Computed values

HSE06 with r2SCAN's spin-orbit shift predicts that the 2D heterostructure GaSe/GaS has a calculated lower sheet's gap of 3.297 eV and a calculated upper sheet's gap of 2.983 eV.
HSE06 with r2SCAN's spin-orbit shift predicts that PtSTe on MoS2 has a calculated lower sheet's gap of 2.074 eV and a calculated upper sheet's gap of 1.230 eV.
HSE06 with r2SCAN's spin-orbit shift predicts that the 2D heterostructure WSeS/HfSe2 has a calculated lower sheet's gap of 1.132 eV and a calculated upper sheet's gap of 1.904 eV.
HSE06 with r2SCAN's spin-orbit shift gives the 2D heterostructure MoTeS/MoSe2 a calculated lower sheet's gap of 1.795 eV and a calculated upper sheet's gap of 1.490 eV.